First-principles data

Within PBE, CNNbZr [P4/mmm, No. 123] (+1.2% biaxial strain in the (001) plane) is found to have a calculated energy band gap of 0.0 eV.
Within SevenNet-l3i5 (machine-learned potential), Sn3N4 [P31c] (remark: without LO-TO splitting) is found to have an ω_max(Γ) of 699 1/cm.
LaNbO8Si2 [I-4m2, No. 119] (+1.6% biaxial strain in the (100) plane) was studied in PBEsol, where its ΔE vs. the undeformed cell equals 7.844 meV per atom and its average of the two in-plane principal stresses (tension taken as positive) equals 6.777 GPa.
AgS2Ti [R3m, No. 160] (on the lattice of AgZrS2) was studied in PBEsol, where its calculated energy band gap equals 0.0 eV.
gamma-Ca2O4Si [Pnma, No. 62] was studied in r2SCAN, where its me* equals 0.57 m₀.
Ag4In2SbSn [Pmm2, No. 25] (at 4.5 GPa) was studied in PBE, where its electronic density of states near the Fermi level (within about 0.2 eV) equals 0.385 states/eV per atom.
Within PBEsol, NiAs-type CrAs [P63/mmc] is found to have a net spin moment of 1.1 Bohr magnetons per atom. As measured, CrAs (zincblende, F-43m) has a saturation moment per atom of 1.5 μB (film, 300 K, epitaxial on GaAs(001), field in plane, SQUID magnetometry).
PSSe [C2/m, No. 12] was studied in PET-OMat-S+D3(BJ) (machine-learned potential), where its cell volume per atom equals 21 A^3/atom.